First-principles data

amorphous In-Zn oxide (In:Zn = 2:1), In atom (bonded to 5 O at 2.06 to 2.15 Å), defect-free, quenched sample 7 by r2SCAN meta-GGA (remark: such values missed their lab check, which had only other elements; a learned potential made the glass) -> quadrupole coupling constant C_Q of ¹¹⁵In 209 MHz, quadrupolar asymmetry parameter ηQ 0.40
amorphous multicomponent oxide with In, Ga and Zn cations in a mole ratio of 1:3:6, O atom (bonded to 1 In and 3 Zn at 1.98 to 2.18 Å), sample 8, generated by quenching, no defect introduced by HSE06 on r2SCAN geometries (remark: such values missed their lab check; a learned potential made the glass) -> ¹⁷O C_Q 5.01 MHz
gaseous AlH(SiMe3), name: hydrido(trimethylsilyl)aluminium by binary-encounter-Bethe (BEB) theory on G0W0 levels//ωB97X-D3(BJ) (remark: this method missed its lab check) -> maximum total electron-impact ionization cross section 18.0 Å²
gas-phase abstraction by CH3 from Ir(EtCp)(CO)2, giving Ir(cyclo[C(CHCH3)CHCHCHCH])(CO)2 and CH4 by ωB97M-V//ωB97X-D3(BJ) (remark: this method missed its lab check on activation energies) -> enthalpy of activation at 298 K (doublet pathway, from separated reactants) 36.5 kJ mol⁻¹
amorphous In-Ga oxide (In:Ga = 1:5), O atom (bonded to 3 Ga; 2.93 Å from the defect) at interstitial H (charge -1; as H on metal; nearest metals In at 1.7 Å, Ga at 2.3 Å, Ga at 2.7 Å, Ga at 2.9 Å and Ga at 3.0 Å) by LAK on r2SCAN geometries (remark: such values missed their lab check; a learned potential made the glass; usually not the lowest form at this charge; includes a lasting rearrangement of the glass) -> ¹⁷O C_Q 5.56 MHz
amorphous In-Ga oxide (In:Ga = 2:1), O atom (neighbours Ga at 1.84 Å (which has 4 O), In at 2.14 Å (6 O), In at 2.15 Å (5 O)), defect-free, quenched sample 3, 1 eV broadening, energy scale calibrated to ZnO's measured peak by r2SCAN with a full core hole (remark: such values missed their lab check; a learned potential made the glass) -> oxygen K-edge photoabsorption onset (defined by σ reaching 0.25 Mb) 532.11 eV, O K-edge absorption centroid position in the 528–548 eV window 538.24 eV, O K-edge XANES peak energy (peak 1 of 3) 534.3 eV, hν at the 2nd of 3 O K-edge absorption maxima 536.6 eV, energy of the 3rd of 3 peaks in the O K-edge XAS spectrum 540.6 eV
Al2La [Fd-3m, cubic], C at an interstitial site neighboring a La vacancy defect (C(i)–Vac(La)) by RPBE + defect scattering theory (remark: not checked against measurements; a host atom left its site as it relaxed) -> residual resistivity increase per at.% of defects, dilute limit 67.1 μΩ cm per at.%
H2O(ads) → OH(ads) + H(ads) on Me-amd-precovered (3.1 nm⁻²) Ru(0001), 1.59 nm² cell, Me-amd: N,N'-dimethylacetamidinate by RPBE//rev-vdW-DF2 (remark: the clean surface's cell may differ in width) -> change in apparent activation energy relative to the clean surface, both measured from the gas phase -0.10 eV